Simulation summary

## In4NPAs2 in Pm, -1.2% uniaxial strain along [010]
GGA-PBE results
lattice parameter a: 6.762 Å
b lattice parameter: 4.066 Å
c: 7.204 Å
density: 5.483 g/cm3
mean distance to the closest neighbouring atom: 2.412 Å
shortest In–neighbor distance in the first coordination shell: 2.210 Å

## ordered Hf0.75Zr0.25Se2 in P-4m2, at 12 GPa
GGA-PBE results
lattice parameter a: 4.463 Å
c: 12.87 Å
density: 8.154 g/cm3
mean distance to the closest neighbouring atom: 2.613 Å
average of the 10 shortest interatomic distances from the Se site: 3.025 Å